DFT results

Formula, Symmetry, System, Theory, Remark, Result, observed
Lu2Se3, Immm, "(010) surface, 8.3 Å film", PBE0@PBE, -, "computed direct gap Eg,dir 3.268 eV", -
Ir₃Ni₃Pd₂Si₄, Pm, -, SevenNet-0 (machine-learned potential), -, Voigt–Reuss–Hill shear modulus 34.28 GPa; Hill-averaged Young's modulus 97.26 GPa; maximum zone-centre vibrational frequency of the computational cell 414.9 cm-1, -
ordered Hf₀.₆Zr₀.₄N, R3̄m, "nitrogen-site oxygen (next to 6 Hf), doped with 20% oxygen", GGA-PBE, doubtful, cell length c 39.47 Å, -
ordered Ge₀.₅Si₀.₅O₂, Cmmm, "(1 0 0) face, 9.2 Å thick", HSE06@PBE, -, "computed direct gap Eg,dir 4.229 eV", -
B1 CSn, -, "(0 0 1) face, 9.5 Å thick", PBE+SOC, doubtful, D(E) averaged from about 0.2 eV below to about 0.2 eV above EF 0.425 states/eV per atom, -
Al₂Cd₂InO₈Sc, Pm, -, MACE-MPA-0 (machine-learned potential), -, formation energy from the elements -2.4 eV atom⁻¹, -
Fe₂InSb, P6̄m2, -, MACE-MPA-0 (machine-learned potential), -, Voigt–Reuss–Hill shear modulus 42.19 GPa; Hill-averaged Young's modulus 109.1 GPa; elastic stiffness constant C11 162.0 GPa; elastic stiffness constant C12 85.57 GPa; elastic stiffness constant C13 40.32 GPa; elastic stiffness constant C33 145.2 GPa, -
GaInO₃, R3̄, "oxygen-site nitrogen, substituted fraction x = 1/24", GGA-PBE, -, lattice parameter a 5.314 Å; cell length c 14.31 Å; mean dopant–neighbour distance over the 4 closest atoms 2.157 Å; atomic volume change ΔΩ/Ω0 0.531 %, -
CdI2-type HfS₂, -, "ultrathin sheet, 2 layers thick", HSE06@PBE, -, electron affinity 4.8 eV, -
Cd2As2O7, -, "(110) film, about 11 Å thick, with Se for the outermost O", PBE0@PBE, -, IP 7.5 eV, -
In3GaTe2Se2, Cm, "sheet, 1 layer", PET-OMat-S+D3(BJ) (machine-learned potential), -, formation energy from the elements -0.3 eV atom⁻¹, -
Hf₃N₈Nb₄Zr, P6̄m2, -, GGA-PBEsol, -, D(E) averaged from about 0.4 eV below to about 0.4 eV above EF 0.355 states/eV per atom; mixing enthalpy with respect to P3m1 ZrNbN₂ and P3m1 HfNbN₂ 0.260 meV atom⁻¹, -
Cd2HgZn2S5, R3m, -, LDA, -, orientationally averaged effective hole mass (harmonic average) 0.221 m₀, -
CoFe₃NiPd, Amm2, -, GGA-PBEsol, -, D(E) averaged from about 0.2 eV below to about 0.2 eV above EF 0.858 states/eV per atom; spin polarization P close to the Fermi level -53.05 %; maximum atom-resolved spin moment 2.772 μ_B, -
ordered Mg₀.₅Zn₀.₅O, P3m1, "(112̄0) face, 4.9 Å thick", HSE06@PBE, -, electron affinity 3.3 eV, -
ClLiNY, R3m, -, PBE0@PBE, -, computed max. energy gap near EF 5.513 eV; computed occupied-unoccupied gap 5.513 eV, -
ordered WTe₀.₇₅S₁.₂₅, -, ultrathin sheet, RPBE, -, D(E) averaged from about 0.4 eV below to about 0.4 eV above EF 0.232 states/eV per atom, -
CsCl-type HfRu, -, "(1 1 0) face, 13.8 Å thick", GGA-PBE, -, work function Φ 4.3 eV, -
hexagonal CdTe, -, "(112̄0) face, 4.7 Å thick", HSE06@PBE, -, electron affinity 3.2 eV, CdTe (F-43m): electron affinity = 4.28 eV (p-type)
ordered ZnS₀.₇₅Se₀.₂₅, P3m1, "(112̄0) face, 9.6 Å thick", r²SCAN, -, average nearest-neighbor distance 2.303 Å; vertical distance between the film's topmost and bottommost nuclei 8.334 Å; minimum interatomic distance 2.235 Å, -
gamma-CuI, -, "iodine-site sulfur, substituted fraction x = 1/16", GGA-PBE, -, lattice parameter a 6.056 Å; mean dopant–neighbour distance over the 4 closest atoms 2.221 Å; atomic volume change ΔΩ/Ω0 -2.625 %, -
ordered Al₀.₇₅In₀.₂₅N, Cm, "(0 1 0) face, 6.4 Å thick", vdW-DF-cx, -, electron affinity 3.7 eV, -
Al₄As₂GaP₃, Imm2, "(1 0 0) face, 5.9 Å thick", HSE06@PBE, -, "computed direct gap Eg,dir 1.247 eV", -
S₃Se₃Sn₂Ti, R3, "ultrathin sheet, 1-layer-thick film", r2SCAN+D3(BJ), doubtful, IP 6.3 eV, -
CaZn2Sb2, P-3m1, "(11-20) surface, 6.7 Å film", GGA-PBE, -, electron affinity 3.5 eV, -
anticotunnite Rb₂S, -, "neutral vacant sulfur site, in the sulfur-rich limit, using a cell of 24 atoms", PET-OMat-S+D3(BJ) (machine-learned potential), -, E_form 4.2 eV, -
AsCuSiZr, P4/nmm, "(1 0 0) face, 5.5 Å thick", GGA-PBE, doubtful: it includes the strain energy of another functional's geometry, surface energy σ 1.6 J m-2, -
ordered W₀.₅Mo₀.₅Te₂, C2/m, "ultrathin sheet, 1-layer-thick film", HSE06@PBE, -, IP 4.9 eV, -
YRu2Si2, I4/mmm, "(100) surface, 4.1 Å film", GGA-PBEsol, -, work function Φ 4.4 eV, -
NbMoN2, P-6m2, "Sb substituting for Mo, 1 in 9", GGA-PBEsol, -, lattice parameter a 2.916 Å; cell length c 5.708 Å; mean dopant–neighbour distance over the 6 closest atoms 2.330 Å; atomic volume change ΔΩ/Ω0 2.344 %, -
S₂Sn, I4₁/amd, "sulfur-site phosphorus, substituted fraction x = 1/16", GGA-PBEsol, -, lattice parameter a 7.329 Å; cell length c 10.40 Å; mean dopant–neighbour distance over the 3 closest atoms 2.587 Å; atomic volume change ΔΩ/Ω0 0.579 %, -
AlCu₂InO₄, P2/m, "neutral indium-on-aluminum antisite, biaxial ε∥ = -0.8% in (001) ({0001} in hexagonal indices), 32 atoms/cell", GGA-PBE, -, average outward breathing displacement of the defect's nearest neighbours 0.199 Å; largest displacement of a host atom 0.223 Å, -